Calculations on Bi substituting for Pd in PdSnF6 (P-31c) (16.7% Bi) with PBEsol (remark: doubtful: the average over energy may be far from the value at the Fermi level itself, and can even change the other way) yield a density of states within about 0.4 eV of the Fermi level of 0.496 states/eV per atom.